First-principles data

Calculations on a Si atom (bonded to 4 O at 1.60 to 1.63 Å; 4.9 Å into the amorphous SiO2 from the interface) in a stack of non-crystalline La2O3 layer over a non-crystalline SiO2 underlayer with r2SCAN ΔSCF on HSE06 geometries (remark: atoms' shifts narrowly missed their lab check; one small model of the interface; the frozen core made Si's shifts 12% too large in test molecules) yield a Si 2p core-level shift with respect to the mean binding energy in the a-SiO2 interior of 0.08 eV.